First-principles data

Compound & Case & Functional & Remark & Result \\
\hline
missing N atom near the interface of a Si3N4 film on Si(111) & at a depth of 0.8 Å in amorphous Si3N4 from interface 1, 3-fold coordinated by Si & hybrid DFT (HSE06) & one site in one model; a metastable level; this method missed its lab check & transition level above valence band of Si (0/-1) 0.98 eV; transition level below conduction band of Si (0/-1) 0.15 eV; transition level above valence band of amorphous Si3N4 (0/-1) 2.47 eV; transition level below conduction band of amorphous Si3N4 (0/-1) 1.98 eV \\
S_Si point defect near the SiO2/Si(001) interface & d_int = 4.0 Å (in Si, from interface #1) & HISS & one site in one model; the same calculation in HSE06 missed its lab check & transition level above valence band of Si (+2/+1) 0.28 eV; transition level above valence band of Si (+1/0) 1.22 eV \\
Si vacancy near the HfO2/Si(001) interface & 3.0 Å into the Si from interface 2, the lower (001) face of Si against HfO2, at a site bonded to 4 Si & HISS & one site in one model; a nearby site is lower; a lower state of another sort isn't counted; not converged with the cell's size; the same calculation in HSE06 missed its lab check & transition level above valence band of Si (+2/+1) 0.13 eV \\
Si vacancy near the Si2N2O/Si(001) interface & 0.9 Å into the Si from interface 2, at a site bonded to 1 N + 1 O + 2 Si & TASK & one site in one model; the carrier is trapped on other atoms nearby; a broken-symmetry spin state; the same calculation in HSE06 missed its lab check & transition level above valence band of Si (0/-1) 0.61 eV \\
Si4O5N2 on Si(001) & Si dangling bond (backed by three Si, a model of the Pb1 centre) with Al in place of the Si near the interface, 1.1 Å into the Si from interface 2 & TASK & one site in one model; the same calculation in HSE06 missed its lab check & transition level above valence band of Si (+2/0) 0.06 eV \\
Si vacancy near the Al2O3/Si(001) interface & 1.8 Å into the Si from interface 2, the lower (001) face of Si against Al2O3, at a site bonded to 4 Si & DFT (r2SCAN) & one site in one model; one charge is only metastable; a nearby site is lower; a lower state of another sort isn't counted; includes a wider rearrangement of the stack; the carrier is trapped on other atoms nearby; the same calculation in HSE06 missed its lab check & transition level above valence band of Si (-1/-2) 0.88 eV \\
interstitial H near the interface of Hf0.5Zr0.5O2/SiO2 on Si(001) & 0.7 Å into the amorphous SiO2 from interface 2, the first interface of SiO2 with Hf0.5Zr0.5O2, bonded to 1 O at charge +1, bonded to 1 Hf + 1 Zr at charge -1 & DFT (r2SCAN) & one site in one model; its depth differs with its charge; the same calculation in HSE06 missed its lab check & transition level above valence band of Si (+1/-1) 0.21 eV \\
H_i near the interfaces of the ZrO2/SiO2/Si(001) stack & d = 0.7 Å into a-SiO2 from the first SiO2/ZrO2 interface (interface 2), 1×O in the +1 state, 1×Si in the -1 state & DFT (r2SCAN) & one site in one model; includes a wider rearrangement of the stack; its depth differs with its charge; the same calculation in HSE06 missed its lab check & transition level above valence band of Si (+1/-1) 0.09 eV \\
interstitial H near the interface of HfSiO4 on Si(001) & 3.7 Å into the Si from interface 1, the upper (001) face of Si against HfSiO4, bonded to 2 Si at charge +1, bonded to 1 Si at charge -1 & DFT (r2SCAN) & one site in one model; its depth differs with its charge; the same calculation in HSE06 missed its lab check & transition level above valence band of Si (+1/-1) 0.13 eV \\